{"compound": "orthorhombic KNa2CdH5", "space_group": "Immm", "method": "PET-OMat-S (machine-learned potential)", "bulk modulus B [GPa]": 26}
{"compound": "orthorhombic Pd3Pt2AuIn6", "space_group": "Immm", "method": "PET-OMat-S (machine-learned potential)", "bulk modulus B [GPa]": 107}
{"compound": "NOIF4", "space_group": "I4cm", "system": "at 3 GPa", "method": "r2SCAN+D3(BJ)", "calculated energy band gap [eV]": 1.27}
{"compound": "tetragonal Ti3TaIn2", "space_group": "P4/mmm", "system": "at a pressure of 10 GPa", "method": "r2SCAN+SOC", "average volume per atom [A^3/atom]": 17.2}